Simulation summary

Formula	Space group	Case	Functional	Remark	Result
nickeline (NiAs)	P63/mmc	(11-20) surface, 3.6 Å film	r2SCAN	-	E_vac − EF 4.8 eV
SnPtSSe3	Pm	2D sheet, 2 layers	HSE06	doubtful	valence band maximum below the vacuum level 5.8 eV
Th2SiGe	Pmc21	-	PBEsol	-	volume 24 Å³/atom
YScAl2N4	P2/m	Al_Sc^{×}, 32-atom cell	PBEsol	-	theoretical largest Eg near the Fermi energy 0.828 eV; theoretical HOMO-LUMO gap 0.828 eV
TiGe2	-	slab cut parallel to the (001) plane, about 11 Å thick, with Mo for the outermost Ti	r2SCAN	-	E_vac − EF 4.5 eV
B4P3N	Cm	-	GFN1-xTB (tight binding)	-	theoretical band gap 1.2 eV
half-Heusler ScPtSb	F-43m	-	r2SCAN	-	bulk modulus 124 GPa
1H-CaAlSi(11-20) surface	P-6m2	4.2 Å film	PBEsol	doubtful: it includes the strain energy of another functional's geometry	E_surf 1.1 J/m²